| Crystal | System | Theory | Remark | Ionization potential (IP) [eV] |
|---|---|---|---|---|
| Sb$_3$GaSe$_2$Te$_4$ | 2D form | HSE06@PBE | - | 5.11 |
| Sb2Se2Te | sheet | DFT (LDA) | doubtful | 5.30 |